Calculated properties

* ordered Ba0.875Ca0.125HfO3 in Pm-3m: GGA-PBEsol (remark: doubtful: it includes the strain energy of another functional's geometry) ΔE_f -3.46 eV per atom
* Ni3Pd in P-6m2: SCAN (remark: doubtful: it includes the strain energy of another functional's geometry) ΔE_f 0.14 eV per atom
* LiMgPt4 in P-6: optB88-vdW (remark: doubtful: it includes the strain energy of another functional's geometry) ΔE_f -0.51 eV per atom
* Hf3Fe6Sn2C in P-3m1: GGA-PBEsol ΔE_f 0.11 eV per atom
* rock-salt LiCl in Fm-3m: GGA-PBE ΔE_f -1.86 eV per atom; vs experiment: formation enthalpy = -408 kJ/mol (298 K)
* Ge2Ga2O5 in P-3m1: LDA ΔE_f -1.39 eV per atom
* Tb3Bi3V2O14 in R-3m: PBE+U ΔE_f -2.46 eV per atom
* HfVCd in I4mm: r²SCAN (remark: doubtful: it includes the strain energy of another functional's geometry) ΔE_f 0.18 eV per atom
* PbSrRu2O6 in Amm2: MACE-MPA-0 (machine-learned potential) ΔE_f -1.49 eV per atom
* Re3Fe3Pt2 in Amm2: LAK (remark: doubtful: it includes the strain energy of another functional's geometry) ΔE_f 0.08 eV per atom
* InGaAsBi in Cm: GGA-PBEsol ΔE_f -0.05 eV per atom
* CaMgPI in R3m: PBE+D3(BJ) ΔE_f -1.27 eV per atom
* Al2NP in P-6m2: PET-MAD-S 1.6 (machine-learned potential) (remark: doubtful: it includes the strain energy of another functional's geometry) ΔE_f 0.08 eV per atom
* ordered PbS0.25Se0.75 in Imma: r2SCAN+rVV10 (remark: doubtful: it includes the strain energy of another functional's geometry) ΔE_f -0.71 eV per atom
* ordered CdS0.25Se0.5Te0.25 in P3m1: LDA (remark: doubtful: it includes the strain energy of another functional's geometry) ΔE_f -0.48 eV per atom
* LaAuIn in P-62m: r²SCAN ΔE_f -0.87 eV per atom
* Sr2TiRuO6 in P4/mmm: LDA (remark: doubtful: it includes the strain energy of another functional's geometry) ΔE_f -2.89 eV per atom
* ordered CdS0.5Se0.5 in Pmc2_1, ordered Pmc21 structure with 25% unlike-atom pairs: BLYP ΔE_f -0.74 eV per atom
* ordered AlP0.25As0.5Sb0.25 in Pmm2: PBE+D4 (remark: doubtful: it includes the strain energy of another functional's geometry) ΔE_f -0.34 eV per atom
* TaMoSeTe3, two-dimensional (2D) nanosheet: LDA ΔE_f -0.36 eV per atom
* Ruddlesden–Popper Ba3Sn2O7: GGA-PBEsol ΔE_f -2.43 eV per atom
* Au3Ga3Sb2 in Pmm2: PET-OMAD-S (machine-learned potential) ΔE_f -0.04 eV per atom
* PbGe3 in P-6m2: MACE-MPA-0 (machine-learned potential) ΔE_f 0.16 eV per atom
* NbMnFe4 in P-6m2: MACE-MPA-0 (machine-learned potential) ΔE_f -0.05 eV per atom
* PdCu2AuSn2 in I4mm: PET-OMat-S (machine-learned potential) ΔE_f -0.18 eV per atom
* Y3AlO6 in R-3: LDA ΔE_f -3.71 eV per atom
* Li6NBi in P-6m2: SCAN (remark: doubtful: it includes the strain energy of another functional's geometry) ΔE_f -0.30 eV per atom
* In3Ga5TeSe7 in Cm: PBE+D3(BJ) ΔE_f -0.49 eV per atom
* α-SnO in P4/nmm: r2SCAN+rVV10 (remark: doubtful: it includes the strain energy of another functional's geometry) ΔE_f -1.49 eV per atom; vs experiment: formation enthalpy = -68.4 kcal/mol (single crystal, 298 K)
* Sn2GeC in P3m1: rSCAN (remark: doubtful: it includes the strain energy of another functional's geometry) ΔE_f 0.65 eV per atom
* KInS2 in R-3m: GGA-PBEsol ΔE_f -0.94 eV per atom
* HfO2 in P4_2/nmc: AM05 (remark: doubtful: it includes the strain energy of another functional's geometry) ΔE_f -3.43 eV per atom; vs experiment: HfO2 (phase not stated): formation enthalpy = -1113 kJ/mol (298 K)